Ga2Ni4Co2C (P4/mmm, #123) by r2SCAN -> density of electronic states at εF 0.23 per eV per atom
VHfTe4 (P2/m, #10) by r2SCAN+rVV10 -> density of electronic states at εF 0.35 per eV per atom
Co2CaSiP (I4mm, #107) by r2SCAN -> density of electronic states at εF 0.47 per eV per atom
Pd4SbAs (Cmc21, #36) by r2SCAN -> density of electronic states at εF 0.27 per eV per atom
Ti3VZn2 (Cmmm) by r2SCAN -> density of electronic states at εF 0.53 per eV per atom
GaZnZr (P63/mmc, #194) by r2SCAN -> density of electronic states at εF 0.34 per eV per atom
MgRh2Cu (C2/m) by r2SCAN -> density of electronic states at εF 0.68 per eV per atom
SnGaLa2 (P21/m, #11) by r2SCAN -> density of electronic states at εF 0.44 per eV per atom
Hf3Pd4In2 (P-3m1) by r2SCAN -> density of electronic states at εF 0.41 per eV per atom
Y6Sb3As2Te (C2/m, #12) by r2SCAN+rVV10 -> density of electronic states at εF 0.18 per eV per atom
Co2SrGeAs (I4mm, #107) by r2SCAN -> density of electronic states at εF 0.44 per eV per atom
La6As2Te3S (C2/m, #12) by r2SCAN+rVV10 -> density of electronic states at εF 0.39 per eV per atom
Pd6ZnSi (I4/mmm) by r2SCAN -> density of electronic states at εF 0.46 per eV per atom
Au2PdMg6 (P-3m1, #164) by r2SCAN -> density of electronic states at εF 0.30 per eV per atom
Ga5Ru6Mo (Immm, #71) by r2SCAN -> density of electronic states at εF 0.30 per eV per atom
GaZnV4C2 (P-6m2, #187) by r2SCAN -> density of electronic states at εF 0.51 per eV per atom
Y5IrGe2 (Pnma) by r2SCAN -> density of electronic states at εF 0.73 per eV per atom
Fe2Nd2Si2C (C2/m, #12) by r2SCAN -> density of electronic states at εF 0.29 per eV per atom
IrPdSi2 (Pmc21) by r2SCAN -> density of electronic states at εF 0.20 per eV per atom
Sn4In3Ca2 (C2/m, #12) by r2SCAN -> density of electronic states at εF 0.37 per eV per atom
ZnCu14Pd (Amm2, #38) by r2SCAN -> density of electronic states at εF 0.26 per eV per atom
Ni4La2Ge3Sb (P-4m2, #115) by r2SCAN -> density of electronic states at εF 0.59 per eV per atom
AgMg4 (I4/mmm, #139) by r2SCAN -> density of electronic states at εF 0.31 per eV per atom
K2Na2W3MoO12 (Amm2) by r2SCAN+U -> density of electronic states at εF 0.059 per eV per atom